Formula; Space group; Case; Method; Remark; Result
W substituting for Ta in amorphous Ir45Ta55; -; averaged over the different sites; RPBE on r²SCAN geometries; "not checked against measurements; a learned potential made the glass; only 2 sites gave a value"; substitution energy (against bulk W and bulk Ta) 0.29 eV
rutile SnO2; No. 136; F interstitial; DD-RSH-CAM; the guest may have taken a host atom's site; distance from the F atom to its nearest neighbour, Sn (charge +1) 2.14 Å
a-Si3N4 surface bearing 4.3 NH2 groups and 4.3 NH groups per nm²; -; "reaction N-H* + HfCp(NMe2)3 → N-Hf(C5H5)(NMe2)2* + HNMe2 (HfCp(NMe2)3 = (cyclopentadienyl)tris(dimethylamido)hafnium) at a full inhibitor layer of methanesulfonic acid (bound by MeSO3H + NH2* → CH3SO3* + NH3; 3.4 per nm²), less one molecule per cell,, 1.16 nm² slab cell, gas phase at 10 Pa"; transition-state theory on ωB97M-V//r²SCAN+rVV10; "not checked against measurements; a spectator ligand has slipped on or left its metal; its edge-sharing tetrahedra may be unusually reactive; no saddle was found; one patch of a glass that a learned potential made; the products lie above the transition state; the slab has a lower form; with estimated vibrations"; "log10 of the net rate per site in s⁻¹, ignoring competing reactions (150 °C) -15.6; log10 of the net rate per site in s⁻¹, ignoring competing reactions (250 °C) -13.4; log10 of the net rate per site in s⁻¹, ignoring competing reactions (350 °C) -12.0"
gas-phase dissociation SiH(OMe)2 → SiH(OMe) + OCH3; -; -; CCSD(T)//ωB97X-D3(BJ); not checked against measurements; bond dissociation energy at 0 K 3.33 eV
amorphous In-Ga-Zn oxide (In:Ga:Zn = 3:1:2); -; "Ga atom (bonded to 5 O; 2.79 Å from the defect) at interstitial H (charge +1; as a hydroxyl; nearest metals Zn at 2.2 Å, Ga at 2.5 Å, Ga at 2.8 Å, Zn at 2.8 Å and In at 3.0 Å)"; r2SCAN meta-GGA; "not checked against measurements; a learned potential made the glass; without the cell's charged background, about 0.2 eV higher per unit of positive charge; with the core hole its sign may differ"; "initial-state Ga 1s binding-energy shift (relative to its element's mean in the defect-free film) -0.30 eV; initial-state Ga 1s binding-energy shift (relative to the same atom without the defect) 0.03 eV"
α-Al2O3; -; C–H defect pair (C_O–H_i), charge -1, C1 symmetry, atom: the defect's C, with 1 H and 4 Al as neighbours; r2SCAN meta-GGA; -; "single-atom (Einstein) wavenumber (stiffest axis, with all other atoms held) 1023 cm-1; single-atom (Einstein) wavenumber (middle axis, with all other atoms held) 933 cm-1; single-atom (Einstein) wavenumber (softest axis, with all other atoms held) 789 cm-1"
the gas-phase dissociative ionization e⁻ + AlMe2Ph → AlMePh⁺ + CH3 + 2 e⁻; -; -; B2GP-PLYP-D3(BJ)//ωB97X-D3(BJ); not checked against measurements; thermochemical threshold energy at 0 K 9.51 eV
[Cu(NH3)(OH)(H2O)3]+ in water; -; square pyramidal, doublet; ωB97M-V/SMD//B3LYP-D4 with 12 explicit outer waters; a structure keeps a stray imaginary mode; total intrinsic atomic orbital charge on the outer waters 0.20 e
solid Cu4(C9H18N3)2(hmds)2 (C9H18N3 has SMILES CCN(CC)C(=[N-])N1CCCC1); -; molecular crystal, space group P-1, 1 formula unit per primitive cell; r²SCAN-D4//rev-vdW-DF2; the same calculation in rev-vdW-DF2 missed its lab check on differences between like compounds; "static sublimation energy (no vibrations) 200.7 kJ/mol; sublimation enthalpy at 298 K (estimated as the static energy minus 2RT) 195.8 kJ/mol; D4 dispersion part of the static sublimation energy 143.5 kJ/mol"
Y in place of Hf at the head-to-tail 90° domain wall on (011) in polar orthorhombic (Pca21) HfO2; -; a twin that exchanges b and c, by the operation (a,c,b), charge -1, defect at (0.5, 0.5, 0) of the non-polar parent's cell, one defect per 74 Å² of wall, wall moving with oxygen staying in its cation tetrahedron; HSE06 on r²SCAN+rVV10 geometries; not checked against measurements; barrier for the same area of wall without the defect 0.060 eV
a-HfO2 with a surface OH coverage of 6.7 per nm²; -; "(cyclopentadienyl)tris(dimethylamido)hafnium adsorbed on a full inhibitor layer of methanethiol (bound by MeSH + OH* → CH3S* + H2O; 3.3 per nm²), less one molecule per cell,, A = 1.19 nm² per cell"; r²SCAN+rVV10; "not checked against measurements; one patch of a glass that a learned potential made"; molecular adsorption energy (negative if bound) -1.23 eV
a-InGaZnO4 at a low density of 5.53 g/cm³; -; "O atom (bonded to 1 In, 1 Ga and 1 Zn; to 1 In, 1 Ga and 2 Zn without the defect; 2.84 Å from the defect) at an O vacancy holding one H (charge +1; as H on metal; the missing O was bonded to 2 In and 1 Ga; nearest metals In at 2.0 Å, In at 2.2 Å, Ga at 2.9 Å, Ga at 3.1 Å and Zn at 3.2 Å)"; HSE06 on r²SCAN geometries; "such values missed their lab check; a learned potential made the glass"; quadrupole coupling C_Q of ¹⁷O 4.92 MHz